DFT results

1. cubic OsAl (space group Pm-3m), Ta solute, element-rich limits at μ_i = μ_i(pure element) or where a vacancy formation energy reaches zero, other compounds neglected: RPBE on r²SCAN geometries (remark: the same calculation in r2SCAN missed its lab check) Os-rich equilibrium activation enthalpy of diffusion via V_Al, with its most stable site as the zero of energy 6.71 eV, activation energy for Al-vacancy-mediated diffusion at equilibrium under Al-rich conditions, referenced to the most stable site 7.44 eV
2. cubic ScAl (space group Pm-3m), Pd solute, element-rich limits at μ_i = μ_i(pure element) or where a vacancy formation energy reaches zero, other compounds neglected: RPBE on r²SCAN geometries (remark: the same calculation in r2SCAN missed its lab check; this route is in doubt) Sc-rich equilibrium activation enthalpy of diffusion via V_Al, with its most stable site as the zero of energy 2.66 eV, activation energy for Al-vacancy-mediated diffusion at equilibrium under Al-rich conditions, referenced to the most stable site 4.26 eV
3. cubic nickel monoaluminide (NiAl) (space group Pm-3m), Ca solute, element-rich limits at μ_i = μ_i(pure element) or where a vacancy formation energy reaches zero, other compounds neglected: optB86b-vdW on r²SCAN geometries (remark: the same calculation in r2SCAN missed its lab check) Ni-rich equilibrium activation enthalpy of diffusion via V_Al, with its most stable site as the zero of energy 2.32 eV, activation energy for Al-vacancy-mediated diffusion at equilibrium under Al-rich conditions, referenced to the most stable site 3.38 eV
4. cubic rhodium aluminide (RhAl) (space group Pm-3m), Zn solute, element-rich limits at μ_i = μ_i(pure element) or where a vacancy formation energy reaches zero, other compounds neglected: DFT (r2SCAN) (remark: this method missed its lab check) Rh-rich equilibrium activation enthalpy of diffusion via V_Al, with its most stable site as the zero of energy 2.25 eV, activation energy for Al-vacancy-mediated diffusion at equilibrium under Al-rich conditions, referenced to the most stable site 4.04 eV
5. cubic scandium trialuminide (Al3Sc) (space group Pm-3m), Cd solute, element-rich limits at μ_i = μ_i(pure element) or where a vacancy formation energy reaches zero, other compounds neglected: RPBE on r²SCAN geometries (remark: the same calculation in r2SCAN missed its lab check) activation energy for Al-vacancy-mediated diffusion at equilibrium under Al-rich conditions, referenced to the most stable site 2.25 eV, Sc-rich equilibrium activation enthalpy of diffusion via V_Al, with its most stable site as the zero of energy 1.67 eV
6. NbAl3 (space group I4/mmm), dissolved Sc, rich limits set by the pure elements or spontaneous vacancies, ignoring other compounds: RPBE on r²SCAN geometries (remark: the same calculation in r2SCAN missed its lab check) Nb-rich equilibrium activation enthalpy of diffusion via V_Al, with its most stable site as the zero of energy 2.63 eV, activation energy for Al-vacancy-mediated diffusion at equilibrium under Al-rich conditions, referenced to the most stable site 4.93 eV
7. trigonal Ni2Al3 (space group P-3m1), Fe solute, element-rich limits at μ_i = μ_i(pure element) or where a vacancy formation energy reaches zero, other compounds neglected: optB86b-vdW on r²SCAN geometries (remark: the same calculation in r2SCAN missed its lab check) Ni-rich equilibrium activation enthalpy of diffusion via V_Al, with its most stable site as the zero of energy 2.76 eV, activation energy for Al-vacancy-mediated diffusion at equilibrium under Al-rich conditions, referenced to the most stable site 6.08 eV